When B$_{12}$Cs$_{3}$H$_{12}$I in R-3m (temp. 300 K) is calculated with DFT (r2SCAN), the ω at 90% κ$_{ph}$ accumulation (100 nm grains) is 78 cm^-1.
We ran r2SCAN+U on CaMo$_{2}$O$_{8}$Y in I-4 (temp. 300 K) and found that its ω at 50% κ$_{ph}$ accumulation (100 nm grains) is 66 cm^-1 and its ω at 90% κ$_{ph}$ accumulation (100 nm grains) is 245 cm^-1.
We ran DFT (r2SCAN) on H$_{6}$NaRhSr in F-43m (temp. 300 K) and found that its ω at 90% κ$_{ph}$ accumulation (100 nm grains) is 134 cm^-1.
When AgO$_{7}$P$_{2}$Sc in P2$_{1}$/c (temp. 300 K) is calculated with DFT (r2SCAN), the ω at 90% κ$_{ph}$ accumulation (100 nm grains) is 479 cm^-1.
We ran DFT (r2SCAN) on Ga$_{5}$O$_{12}$Yb$_{3}$ garnet (temp. 300 K) and found that its ω at 50% κ$_{ph}$ accumulation (100 nm grains) is 55 cm^-1 and its ω at 90% κ$_{ph}$ accumulation (100 nm grains) is 168 cm^-1.
When Mn$_{4}$N$_{12}$P$_{6}$S in I-43m (temp. 300 K) is calculated with DFT (r2SCAN), the ω at 50% κ$_{ph}$ accumulation (100 nm grains) is 98 cm^-1 and the ω at 90% κ$_{ph}$ accumulation (100 nm grains) is 414 cm^-1.
When BiO$_{6}$SbTi in P-31c (temp. 300 K) is calculated with DFT (r2SCAN), the ω at 50% κ$_{ph}$ accumulation (100 nm grains) is 97 cm^-1 and the ω at 90% κ$_{ph}$ accumulation (100 nm grains) is 379 cm^-1.
When NbP4O12 in C2/c (at 600 K) is calculated with DFT (r2SCAN), the ω at 50% κ$_{ph}$ accumulation (100 nm grains) is 62 cm^-1 and the ω at 90% κ$_{ph}$ accumulation (100 nm grains) is 962 cm^-1.
We ran DFT (r2SCAN) on AgO$_{3}$Ta in R3c (temp. 300 K) and found that its ω at 50% κ$_{ph}$ accumulation (100 nm grains) is 115 cm^-1 and its ω at 90% κ$_{ph}$ accumulation (100 nm grains) is 332 cm^-1.
When Au$_{2}$BaO$_{16}$S$_{4}$ in C2/m (temp. 300 K) is calculated with DFT (r2SCAN), the ω at 50% κ$_{ph}$ accumulation (100 nm grains) is 53 cm^-1.
When Cu$_{7}$O$_{12}$Y in Im-3 (temp. 600 K) is calculated with DFT (r2SCAN), the ω at 50% κ$_{ph}$ accumulation (100 nm grains) is 92 cm^-1 and the ω at 90% κ$_{ph}$ accumulation (100 nm grains) is 290 cm^-1.
We ran DFT (r2SCAN) on TiSnO4 in I41md (at 300 K) and found that its ω at 50% κ$_{ph}$ accumulation (100 nm grains) is 106 cm^-1 and its ω at 90% κ$_{ph}$ accumulation (100 nm grains) is 296 cm^-1.
We ran r2SCAN+U on AgFe$_{3}$H$_{6}$O$_{14}$S$_{2}$ in R-3m (temp. 300 K) and found that its ω at 50% κ$_{ph}$ accumulation (100 nm grains) is 93 cm^-1 and its ω at 90% κ$_{ph}$ accumulation (100 nm grains) is 375 cm^-1.
When Ca$_{3}$I$_{3}$P in I4$_{1}$32 (temp. 300 K) is calculated with r2SCAN+rVV10, the ω at 50% κ$_{ph}$ accumulation (100 nm grains) is 29 cm^-1 and the ω at 90% κ$_{ph}$ accumulation (100 nm grains) is 86 cm^-1.
When O$_{6}$S$_{2}$Ti in P2$_{1}$/c (temp. 300 K) is calculated with r2SCAN+U, the ω at 50% κ$_{ph}$ accumulation (100 nm grains) is 93 cm^-1.
When Cu$_{3}$GeO$_{10}$P$_{2}$ in P2$_{1}$/m (temp. 600 K) is calculated with DFT (r2SCAN), the ω at 50% κ$_{ph}$ accumulation (100 nm grains) is 69 cm^-1 and the ω at 90% κ$_{ph}$ accumulation (100 nm grains) is 261 cm^-1.
When low albite (AlNaO$_{8}$Si$_{3}$) (temp. 300 K) is calculated with DFT (r2SCAN), the ω at 50% κ$_{ph}$ accumulation (100 nm grains) is 159 cm^-1.
When N$_{12}$P$_{6}$SZn$_{4}$ in I-43m (temp. 300 K) is calculated with DFT (r2SCAN), the ω at 50% κ$_{ph}$ accumulation (100 nm grains) is 94 cm^-1 and the ω at 90% κ$_{ph}$ accumulation (100 nm grains) is 433 cm^-1.
When Ba$_{3}$O$_{26}$Si$_{4}$Ta$_{6}$ in P-62m (temp. 600 K) is calculated with DFT (r2SCAN), the ω at 50% κ$_{ph}$ accumulation (100 nm grains) is 73 cm^-1 and the ω at 90% κ$_{ph}$ accumulation (100 nm grains) is 577 cm^-1.
When BaNiO8S2 in C2/m, No. 12 (T/K = 300) is calculated with r2SCAN+U, the ω at 50% κ$_{ph}$ accumulation (100 nm grains) is 87 cm^-1.
When B$_{6}$O$_{12}$SZn$_{4}$ in I-43m (temp. 600 K) is calculated with DFT (r2SCAN), the ω at 50% κ$_{ph}$ accumulation (100 nm grains) is 91 cm^-1 and the ω at 90% κ$_{ph}$ accumulation (100 nm grains) is 641 cm^-1.
We ran DFT (r2SCAN) on carbon nitride imide (C$_{2}$HN$_{3}$) (temp. 600 K) and found that its ω at 90% κ$_{ph}$ accumulation (100 nm grains) is 684 cm^-1.
When B$_{2}$Ga$_{2}$O$_{7}$Sr in Cmcm (temp. 300 K) is calculated with DFT (r2SCAN), the ω at 50% κ$_{ph}$ accumulation (100 nm grains) is 84 cm^-1.
We ran DFT (r2SCAN) on NZP-type O$_{24}$P$_{6}$SrZr$_{4}$ (temp. 300 K) and found that its ω at 50% κ$_{ph}$ accumulation (100 nm grains) is 84 cm^-1 and its ω at 90% κ$_{ph}$ accumulation (100 nm grains) is 285 cm^-1.
We ran r2SCAN+U on AgNi(SO4)2 in P-1 (at 300 K) and found that its ω at 50% κ$_{ph}$ accumulation (100 nm grains) is 57 cm^-1.
We ran DFT (r2SCAN) on SrSeO4 in Cmcm (at 300 K) and found that its ω at 50% κ$_{ph}$ accumulation (100 nm grains) is 64 cm^-1.
When ZnSO4·H2O in C2/c (at 300 K) is calculated with DFT (r2SCAN), the ω at 90% κ$_{ph}$ accumulation (100 nm grains) is 223 cm^-1.
When rutile MnO$_{2}$ (temp. 600 K) is calculated with r2SCAN+U, the ω at 90% κ$_{ph}$ accumulation (100 nm grains) is 370 cm^-1.
When B$_{6}$O$_{18}$Pb$_{8}$Zn in R-3 (temp. 300 K) is calculated with DFT (r2SCAN), the ω at 50% κ$_{ph}$ accumulation (100 nm grains) is 27 cm^-1.
When CoNaO$_{4}$P in P2$_{1}$/c (temp. 300 K) is calculated with r2SCAN+U, the ω at 90% κ$_{ph}$ accumulation (100 nm grains) is 145 cm^-1.
When InO$_{8}$RbSe$_{2}$ in R-3 (temp. 300 K) is calculated with DFT (r2SCAN), the ω at 50% κ$_{ph}$ accumulation (100 nm grains) is 48 cm^-1.
When Ca$_{3}$Ga$_{2}$Ge$_{3}$O$_{12}$ garnet (temp. 300 K) is calculated with DFT (r2SCAN), the ω at 50% κ$_{ph}$ accumulation (100 nm grains) is 91 cm^-1 and the ω at 90% κ$_{ph}$ accumulation (100 nm grains) is 210 cm^-1.